Q: What does HSE06@PBE give for Sr2ZrHfO6 in I4/m?
A: The calculated minimum vertical band gap is 5.850 eV.

Task: estimate the PBEsol result for titanium dioxide in P3221, trigonal ((0001) biaxial strain, ε = +2.4%).
Answer: calculated minimum vertical band gap 3.343 eV
Experimentally, unstrained TiO2 (anatase, I41/amd) has a smallest direct gap of 3.5 eV.

Q: What does HSE06@PBE give for SnGeSi2O8 in R3m?
A: The calculated minimum vertical band gap is 4.937 eV.

Task: estimate the PBEsol result for Sr2ZrSnO6 in I4/m (+1.5% biaxial strain in the (001) plane, other dimensions held).
Answer: calculated minimum vertical band gap 3.857 eV

Q: What does LDA give for ScGe2SbTe5 in P3m1, trigonal ((0001) biaxial strain, ε = +1%)?
A: The calculated minimum vertical band gap is 0.430 eV.

Q: What does GW (G0W0@PBE) give for GeSiO4 in F-43m, cubic (using the ZrSiO4 cell parameters)?
A: The calculated minimum vertical band gap is 3.849 eV.

Task: estimate the HSE06 result for an isolated sheet of hafnium nitride bromide.
Answer: calculated minimum vertical band gap 3.194 eV

Q: What does GFN1-xTB (tight binding) give for Cu4Br3Cl in Pm-3m, cubic?
A: The calculated minimum vertical band gap is 1.774 eV.